Computed values

GGA-PBEsol gives a (010)-oriented film of TaPt$_{2}$Si$_{3}$ (thickness ≈ 9 Å, indices referred to the ordered cell, Ti substituted for the outermost Ta) a mean distance to the nearest neighbour of 2.423 Å, a height between the outermost atoms of 7.636 Å and a distance from a replaced site to the nearest atom of the rest of the film of 2.523 Å.